Simulation summary

r2SCAN+rVV10 gives the band of the skeletal bend at CH bonded to two C and Ru (mixed with the antisymmetric Ru-C stretch of CH bonded to two C and Ru; 2 modes per cell) at the reacting site after the step Si-H* + RuCp2 → Si-Ru(C5H5)* + CpH on H/Si(100)-(2×1) at 1 ML coverage (one H on each dimerized Si) (simulation cell of 1.2 nm²) (remark: the product may have lower forms) a harmonic wavenumber (intensity-weighted mean) of 589 cm-1 and a harmonic wavenumber with D in place of H of 526 cm-1.
rev-vdW-DF2 gives the band of the wag of NH2 bonded to Hf and Si (one mode per cell) at the reacting site after the step N-H* + Hf(NEtMe)4 → N-Hf(NEtMe)3* + HNEtMe on NH$_{2}$-functionalized (101) face of α-cristobalite SiO$_{2}$ (4.9 groups/nm²) (simulation cell of 1.6 nm²) (remark: such values missed their lab check in r2SCAN+rVV10; one of several forms of this termination; the product may have lower forms) a harmonic wavenumber of 884 cm-1.